With HSE06, we obtain for interstitial W in ScWN3 [R3c] (remark: further charges may be stable) a (+/2+) charge transition level above the VBM of 2.43 eV, a (+/2+) charge transition level below the CBM of 0.01 eV, a (0/+) charge transition level above the VBM of 2.44 eV and a (0/+) charge transition level below the CBM of 0.00 eV.
Calculations on the point defect Te_Sb in CuNiSbS₃ [P2₁2₁2₁] with HSE06 yield a (0/+) charge transition level above the VBM of 0.95 eV and a (0/+) charge transition level below the CBM of 0.47 eV.
With r²SCAN+rVV10 with HSE06 band edges, we obtain for the point defect O_N in C₈H₈Cu₂N₈ [P2₁/c] (4e site (0.06, 0.2, 0.72)) a (0/+) charge transition level above the VBM of 2.39 eV, a (0/+) charge transition level below the CBM of 1.70 eV, a (-/0) charge transition level above the VBM of 3.90 eV and a (-/0) charge transition level below the CBM of 0.19 eV.
Calculations on the point defect Mgᵢ in Mg₂HfO₄ [C2/m] with r²SCAN with HSE06 band edges yield a (+/2+) charge transition level above the VBM of 4.58 eV and a (+/2+) charge transition level below the CBM of 0.90 eV.
With HSE06, we obtain for the point defect V_Al in Ba₂CaAl₂P₄ [C2/m] (remark: further charges may be stable) a (-/+) charge transition level above the VBM of 0.32 eV and a (-/+) charge transition level below the CBM of 0.69 eV.
Calculations on interstitial Ba in Ba3NF3 [P21/m] with DD-RSH-CAM (remark: further charges may be stable) yield a (+/2+) charge transition level above the VBM of 2.60 eV, a (+/2+) charge transition level below the CBM of 0.87 eV, a (0/+) charge transition level above the VBM of 2.85 eV and a (0/+) charge transition level below the CBM of 0.62 eV.
With DD-RSH-CAM, we obtain for the point defect v_O in SrSnV₂O₈ [C2/c] (on the 8f position with (x, y, z) = (0.23, 0.23, 0.21)) a (+/2+) charge transition level above the VBM of 2.77 eV and a (+/2+) charge transition level below the CBM of 4.12 eV.
With HSE06, we obtain for Al on Zn's site in MgZnS2 [P-4m2] a (0/+) charge transition level above the VBM of 3.75 eV and a (0/+) charge transition level below the CBM of 0.06 eV.